Calculated properties

dissociation of GaOCl⁻ into GaO⁻ and Cl in the gas phase by ωB97M-V//ωB97X-D3(BJ) (remark: not checked against measurements) => energy change on dissociation at 0 K 2.92 eV
gas-phase dissociation Ni(CO)3(thf)⁺ → Ni(CO)2(thf) + CO⁺, thf: tetrahydrofuran by ωB97M-V//ωB97X-D3(BJ) (remark: not checked against measurements; the double hybrid and the other functionals disagree) => energy change on dissociation at 0 K 8.68 eV
gas-phase dissociation Ru(CO)3(CNMe)⁺ → Ru(CO)3 + CNMe⁺, CNMe: methyl isocyanide by ωB97M-V//ωB97X-D3(BJ) (remark: not checked against measurements; far from the other functionals) => energy change on dissociation at 0 K 6.97 eV
gas-phase fragmentation of the Ru(CO)2⁻ anion to Ru(CO)⁻ and neutral CO by ωB97M-V//ωB97X-D3(BJ) (remark: not checked against measurements) => energy change on dissociation at 0 K 1.79 eV
gas-phase dissociation SiH2(nBu)⁻ → SiH2⁻ + nBu by ωB97M-V//ωB97X-D3(BJ) (remark: not checked against measurements) => energy change on dissociation at 0 K 2.85 eV
dissociation of CClBr2⁻ into CBr2⁻ and Cl in the gas phase by ωB97M-V//ωB97X-D3(BJ) (remark: not checked against measurements) => energy change on dissociation at 0 K 3.28 eV
gas-phase dissociation AcOnBu⁻ (in loosely held pieces) → CH3CH2CH2CH2OCO⁻ + CH3, parent molecule: butyl acetate by ωB97M-V//ωB97X-D3(BJ) (remark: not checked against measurements; the ion is at best metastable) => energy change on dissociation at 0 K 2.38 eV
gas-phase dissociation BH3(NCMe)⁻ → BH2(NCMe) + H⁻, NCMe: acetonitrile by ωB97M-V//ωB97X-D3(BJ) (remark: not checked against measurements) => energy change on dissociation at 0 K 2.53 eV
gas-phase dissociation ZnCl2(SMe2)⁺ (in loosely held pieces) → ZnCl2⁺ + Me2S by ωB97M-V//ωB97X-D3(BJ) (remark: not checked against measurements) => energy change on dissociation at 0 K 3.53 eV
gas-phase dissociation SiMe3(NiPr2)⁺ → SiMe3⁺ + NiPr2 by ωB97M-V//ωB97X-D3(BJ) (remark: not checked against measurements) => energy change on dissociation at 0 K 2.83 eV
the gas-phase dissociation WOBr3⁺ → WOBr2⁺ + Br by ωB97M-V//ωB97X-D3(BJ) (remark: not checked against measurements) => energy change on dissociation at 0 K 3.71 eV
gas-phase dissociation CH2=NH⁺ → H2CN + H⁺, parent molecule: methanimine by ωB97M-V//ωB97X-D3(BJ) (remark: not checked against measurements) => energy change on dissociation at 0 K 7.34 eV
gas-phase dissociation SiEt(OMe)⁺ → Si(OMe)⁺ + C2H5 by ωB97M-V//ωB97X-D3(BJ) (remark: not checked against measurements) => energy change on dissociation at 0 K 1.28 eV
reaction C6F12O⁺(g) → CF3CFC(O)CF(CF3)2(g) + F⁺(g), parent molecule: perfluoro(2-methyl-3-pentanone) by ωB97M-V//ωB97X-D3(BJ) (remark: not checked against measurements) => energy change on dissociation at 0 K 10.90 eV
the gas-phase dissociation SiH(OEt)2⁺ → SiH(OEt)⁺ + OEt by ωB97M-V//ωB97X-D3(BJ) (remark: not checked against measurements; a structure keeps a stray imaginary mode) => energy change on dissociation at 0 K 5.37 eV
the gas-phase dissociation SOCl⁻ → SCl + O⁻ by ωB97M-V//ωB97X-D3(BJ) (remark: not checked against measurements; a ground state's spin is unsure) => energy change on dissociation at 0 K 5.11 eV
gas-phase dissociation Ru(dmbd)(CO)2⁻ → Ru(dmbd)(CO)⁻ + CO, dmbd: 2,3-dimethylbutadiene by ωB97M-V//ωB97X-D3(BJ) (remark: not checked against measurements) => energy change on dissociation at 0 K 2.20 eV
the gas-phase dissociation ScI⁻ → Sc + I⁻ by ωB97M-V//ωB97X-D3(BJ) (remark: not checked against measurements) => energy change on dissociation at 0 K 1.30 eV
reaction InF2I⁺(g) → InF2⁺(g) + I(g) by ωB97M-V//ωB97X-D3(BJ) (remark: not checked against measurements) => energy change on dissociation at 0 K 1.42 eV
RuBr2⁻(g) → RuBr(g) + Br⁻(g) by ωB97M-V//ωB97X-D3(BJ) (remark: not checked against measurements) => energy change on dissociation at 0 K 2.76 eV
gas-phase dissociation W(tBu)F5⁻ → W(tBu)F4⁻ + F by ωB97M-V//ωB97X-D3(BJ) (remark: not checked against measurements) => energy change on dissociation at 0 K 5.05 eV
gas-phase dissociation Me2O⁺ → OCH3⁺ (rearranged) + CH3, parent molecule: dimethyl ether by ωB97M-V//ωB97X-D3(BJ) (remark: not checked against measurements) => energy change on dissociation at 0 K 0.93 eV
gas-phase dissociation InMe2(dmae)⁺ → InMe(dmae) + CH3⁺, dmae: 2-dimethylaminoethoxo by ωB97M-V//ωB97X-D3(BJ) (remark: not checked against measurements) => energy change on dissociation at 0 K 4.76 eV
BFBr2⁻(g) → BBr2(g) + F⁻(g) by ωB97M-V//ωB97X-D3(BJ) (remark: not checked against measurements) => energy change on dissociation at 0 K 4.18 eV
the gas-phase dissociation RhCp(C2H4)(CO)⁻ → RhCp(CO)⁻ + C2H4 by ωB97M-V//ωB97X-D3(BJ) (remark: not checked against measurements) => energy change on dissociation at 0 K 0.58 eV
the gas-phase dissociation SbO(OH)⁺ → SbO⁺ + OH by ωB97M-V//ωB97X-D3(BJ) (remark: not checked against measurements) => energy change on dissociation at 0 K 2.10 eV
the gas-phase dissociation C2F5CN⁻ (much stretched) → CF3CFCN⁻ + F, parent molecule: pentafluoropropionitrile by ωB97M-V//ωB97X-D3(BJ) (remark: not checked against measurements) => energy change on dissociation at 0 K 2.30 eV
dissociation of VI2⁻ into VI⁻ and I in the gas phase by ωB97M-V//ωB97X-D3(BJ) (remark: not checked against measurements; a ground state's spin is unsure) => energy change on dissociation at 0 K 3.99 eV
AsOCl3⁻(g) → AsCl3(g) + O⁻(g) by ωB97M-V//ωB97X-D3(BJ) (remark: not checked against measurements) => energy change on dissociation at 0 K 4.22 eV
the gas-phase dissociation NiF(dmap)⁺ → NiF⁺ + dmap, dmap: 1-dimethylamino-2-propoxo by ωB97M-V//ωB97X-D3(BJ) (remark: not checked against measurements) => energy change on dissociation at 0 K 5.30 eV
gas-phase dissociation ZnEt(OH)⁻ → Zn(OH) + C2H5⁻ by ωB97M-V//ωB97X-D3(BJ) (remark: not checked against measurements; the ion is at best metastable) => energy change on dissociation at 0 K 3.00 eV
reaction PH2I⁺(g) → PH2⁺(g) + I(g) by ωB97M-V//ωB97X-D3(BJ) (remark: not checked against measurements) => energy change on dissociation at 0 K 2.51 eV